The (10-10) surface of MnNiTe2 (P-3m1) (7.0 Å film) was studied in PBE, where its surface formation energy equals 0.35 J/m2.
Within MACE-MPA-0 (machine-learned potential), the (11-20) surface of MgZnSe2 (R3m) (8.2 Å film) is found to have a surface formation energy of 0.37 J/m2.
The (010) surface of BeVMn (Ama2) (11.6 Å film) was studied in PBEsol (remark: doubtful), where its surface formation energy equals 3.31 J/m2.
Within MACE-MPA-0 (machine-learned potential), the (11-20) surface of PtAu (P-6m2) (d<sub>slab</sub> = 8.3 Å) is found to have a surface formation energy of 1.33 J/m2.